Calculated properties

monoclinic Ti2ZrSnS8 in Cm, no. 8 | r2SCAN+D3(BJ) (remark: doubtful: the cell and its end members may not have kept one structure) | energy of mixing from TiSnS4 and TiZrS4 in the P3m1 structure 34.52 meV/atom